Calculated properties

amorphous InGaZnO<sub>4</sub> generated with a cooling rate of 3 K/ps, Zn atom (bonded to 4 O; 3.18 Å from the defect) at an O vacancy (charge +2; the missing O was bonded to 2 In and 1 Ga; nearest metals In at 2.5 Å, In at 2.6 Å, Ga at 2.6 Å, Ga at 3.2 Å and Zn at 3.2 Å)
functional: LAK on r²SCAN geometries
remark: such values missed their lab check; a learned potential made the glass
QCC C_Q for Zn-67: -19.2 MHz